Computed values

r2SCAN on r2SCAN+rVV10 geometries gives a free-standing (001) film of 6 cation layers cut from antipolar orthorhombic (Pbca) ZrO2 (indexed on a 10.1 × 5.3 × 5.1 Å cell, bare, doped with 1 Sr for Zr and 1 O vacancy per 53 Å² cell, dopants in the outermost cation layer) (remark: not checked against measurements) a ΔE_sol (host + rock-salt SrO → doped host + monoclinic ZrO2) of -1.166 eV per Sr and a change in E_vac(dopant side) − E_vac(far side) due to doping of -0.60 eV.